## Rb2CrF8 in C2/m, no. 12
DFT-r2SCAN results
energy distance to the opposite-spin VBM: 0.57 eV